At the PET-OMat-S (machine-learned potential) level, AlGa2NP2 (P3m1) (remark: without LO-TO splitting) shows a top zone-centre optical mode of 662 cm^-1.

At the MEAM (force field) level, rock salt NTi (Fm-3m) ((001) biaxial strain, ε = +3.6%) (remark: without LO-TO splitting) shows a top zone-centre optical mode of 551 cm^-1.

According to MACE-MPA-0 (machine-learned potential), AsGaPTl (Pmm2) (remark: without LO-TO splitting) has a top zone-centre optical mode of 284 cm^-1.

According to PET-OMat-S (machine-learned potential), NbWO5 (I4mm) (remark: without LO-TO splitting) has a top zone-centre optical mode of 920 cm^-1.